DFT results

- gallium dangling bond back-bonded to three arsenic atoms near the interface of Al<sub>2</sub>O<sub>3</sub> with the (110) surface of In<sub>0.5</sub>Ga<sub>0.5</sub>As, 0.8 Å deep in In<sub>0.5</sub>Ga<sub>0.5</sub>As from interface 2, the bottom (110) face of In<sub>0.5</sub>Ga<sub>0.5</sub>As in contact with Al<sub>2</sub>O<sub>3</sub>: TASK (remark: one site in one model; one charge is only metastable; the same calculation in HSE06 failed its lab check on Si and SiC) thermodynamic charge-state transition energy (+1/0) from the valence band top of In<sub>0.5</sub>Ga<sub>0.5</sub>As 1.09 eV, thermodynamic charge-state transition energy (0/-1) from the valence band top of In<sub>0.5</sub>Ga<sub>0.5</sub>As 1.29 eV